* the reaction Zn(C2H5)Cl* → ZnCl* + C2H5* on Ir(111): RPBE//rev-vdW-DF2 (remark: this method puts whole depositions too far uphill; a bond is so stretched that an adsorbate may be little more than its pieces) reaction energy relative to isolated adsorbed species, without coadsorbate interactions -0.62 eV
* the reaction CH2CHCC* → CHCHCC* + H* on Rh(100): RPBE//rev-vdW-DF2 (remark: not checked against measurements) reaction energy relative to isolated adsorbed species, without coadsorbate interactions 0.03 eV
* the reaction CH3NH* → CH3N* + H* on Al/Ru-terminated RuAl(110): RPBE//rev-vdW-DF2 (remark: not checked against measurements) reaction energy relative to isolated adsorbed species, without coadsorbate interactions -0.57 eV